Q: What does a mean-field microkinetic model on r2SCAN+rVV10//rev-vdW-DF2 (worse than guessing on published processes) give for thermal ALD of TiN on N/Ti-terminated TiN(100) from Ti(CH3)2Cp2, then N2H4 (doses: 10 Pa for 2 s then 100 Pa for 10 s, with 5 s purges) (remark: this model missed its lab check; the model lacks some of a nitride's states, so a lack of growth may be false; the model has no sink for the precursor's carbon, so any that stays limits growth; self-limited growth)?
A: The net N growth per cycle (400 °C) is 0.36 atoms/nm² and the net Ti growth per cycle (400 °C) is 0.36 atoms/nm².

Q: What does a mean-field microkinetic model on optB88-vdW//rev-vdW-DF2 (worse than guessing on published processes) give for thermal ALD of TaN on N-terminated ε-TaN(10-11) from TaBr5, then H2, then NH3 (doses: 10 Pa for 2 s then 100 Pa for 10 s then 100 Pa for 10 s, with 5 s purges) (remark: this model missed its lab check; the model lacks some of a nitride's states, so a lack of growth may be false; no growth of TaN; that may be false, as this functional puts deposition too far uphill)?
A: The net N growth per cycle (400 °C) is 0.00 atoms/nm² and the net Ta growth per cycle (400 °C) is 0.00 atoms/nm².